An O atom (bonded to 2 Ga and 1 Zn; 2.62 Å from the defect) at an O vacancy holding two H (charge +2; as one H on metal and a hydroxyl; the missing O was bonded to 1 In and 2 Ga; nearest metals Ga at 1.9 Å, Ga at 2.1 Å, In at 2.3 Å, Zn at 2.9 Å and Zn at 3.1 Å) in InGaZnO₄ (amorphous) was studied in r2SCAN (remark: not checked against measurements; a learned potential made the glass; includes a lasting rearrangement of the glass; without the cell's charged background, about 0.2 eV higher per unit of positive charge; with the core hole its sign may differ), where its initial-state O 1s core-level binding energy shift relative to the O average in the defect-free film equals -0.48 eV and its O 1s binding energy shift in the initial-state approximation, relative to the same atom without the defect equals -0.17 eV.